Computed values

half-Heusler MgCuBi [F-43m], r²SCAN geometry
functional: r²SCAN with spin–orbit coupling + Boltzmann transport with a constant relaxation time
remark: the same calculation in r2SCAN missed its lab check on Hall coefficients for a constant mean free path
ordinary low-field Hall coefficient R$_{H}$ at 295 K (negative for electrons): -9.56 ×10⁻¹⁰ m³/C